Computed values

PbSO$_4$ (No. 31); DFT (PBEsol); electron effective mass m* 0.77 m_0
Al$_4$P$_2$AsSb (No. 8), -3% [010] uniaxial strain; PBE+D3; electron effective mass m* 0.34 m_0
ScGaN$_2$ (No. 156); SCAN; electron effective mass m* 0.22 m_0
HfGeSi2O8 (I-4m2); DFT-LDA; electron effective mass m* 0.36 m_0
SiO$_2$ (No. 139), biaxially strained by +1.5% in the (001) plane; DFT (PBE); electron effective mass m* 0.58 m_0; vs observed: SiO2 (amorphous): electron mass 0.5 m_e (film, tunnelling effective mass, thermally grown thin oxide, Fowler-Nordheim tunnelling)
MgLaLuO$_4$ (No. 107); r2SCAN meta-GGA; electron effective mass m* 0.55 m_0
Li$_5$PO (No. 216); PBE+D3(BJ); electron effective mass m* 0.13 m_0
K3AgCr2O8 (P-3m1); DFT (PBE) (remark: doubtful); electron effective mass m* 2.64 m_0
ScGe$_2$SbS$_5$ (No. 156); DFT-LDA (remark: doubtful); electron effective mass m* 0.73 m_0
TaNO (No. 12); SCAN; electron effective mass m* 1.20 m_0
HfTiZr$_2$O$_8$ (No. 121), biaxially strained by +3% in the (100) plane; DFT (PBE) (remark: doubtful); electron effective mass m* 3.03 m_0
Pb$_2$TiSnO$_6$ (No. 225); revPBE; electron effective mass m* 0.31 m_0
In$_3$Ga$_5$TeSe$_7$ (No. 8); PBE+D3; electron effective mass m* 0.09 m_0
YSc$_4$InN$_6$ (No. 12), biaxially strained by +1.6% in the (001) plane; DFT (PBEsol) (remark: doubtful); electron effective mass m* 0.32 m_0
Tl$_3$AsSe$_3$ (No. 160); rSCAN; electron effective mass m* 0.34 m_0
SiS2-type BeCl$_2$, biaxially strained by +1% in the (100) plane; rVV10; electron effective mass m* 0.42 m_0
KScSn$_2$O$_6$ (No. 25); LAK; electron effective mass m* 0.33 m_0
ZnTiCS (R3m); r2SCAN meta-GGA (remark: doubtful); electron effective mass m* 1.90 m_0
LiNbS$_3$ (No. 161); r2SCAN meta-GGA; electron effective mass m* 0.75 m_0
InGa4N5 (R3m), +1.5% biaxial strain in the (0001) plane; DFT-LDA; electron effective mass m* 0.12 m_0
2H-SnS$_2$ (No. 164); PBE+D3(BJ); electron effective mass m* 0.39 m_0
LiAgP$_2$S$_6$ (No. 5), -1.5% biaxial (010) strain at constant perpendicular cell length; DFT (PBEsol); electron effective mass m* 1.45 m_0
half-Heusler ZrPtSn; r2SCAN meta-GGA; electron effective mass m* 0.84 m_0
Hf$_2$ZrTiO$_8$ (No. 111), biaxially strained by +2.4% in the (001) plane; PW91 (remark: doubtful); electron effective mass m* 2.65 m_0